Computed values

[r²SCAN] cubic Sc₆Ni₈Pt₈Si₇ (Fm-3m, No. 225): formation energy = -0.90 eV per atom
[r²SCAN] rhombohedral Fe₃Co₃Pt₂ (R-3m, No. 166): formation energy = -0.16 eV per atom
[r2SCAN+rVV10] PtIrBr7 (P-1): formation energy = -0.35 eV per atom
[r²SCAN] trigonal VCr₃MnSn (P3m1, No. 156): formation energy = -0.01 eV per atom
[r2SCANh] alpha-BiB3O6 (C2): formation energy = -2.31 eV per atom
[r²SCAN] monoclinic Na₃Os₅Pb₂ (P2₁/m, No. 11): formation energy = 0.00 eV per atom
[r²SCAN] orthorhombic Co₂IrSn (Cmcm, No. 63), without spin polarization: formation energy = 0.21 eV per atom
[r²SCAN] hexagonal KCuTe (P6₃/mmc, No. 194): formation energy = -0.71 eV per atom
[HSE] trigonal LiCaFeF₆ (P-31c, No. 163): formation energy = -3.26 eV per atom
[r2SCAN+rVV10] NiSi2Sb (P4/nmm): formation energy = 0.05 eV per atom
[r2SCAN+rVV10] tetragonal Y₂MoO₆ (P-42₁m, No. 113): formation energy = -3.23 eV per atom
[r2SCAN+rVV10] triclinic Zn₃Sn₃P₄ (P-1, No. 2): formation energy = -0.20 eV per atom
[r²SCAN] Zr2CS2 (P-3m1): formation energy = -1.38 eV per atom
[r²SCAN] monoclinic Mn₇Se₈ (C2/m, No. 12): formation energy = -0.85 eV per atom
[r2SCAN+rVV10] tetragonal PtS: formation energy = -0.52 eV per atom [measured: formation enthalpy -81.6 kJ/mol (cooperite)]
[r2SCAN+U] triclinic Cs₃CoFe₃O₈ (P1, No. 1): formation energy = -1.62 eV per atom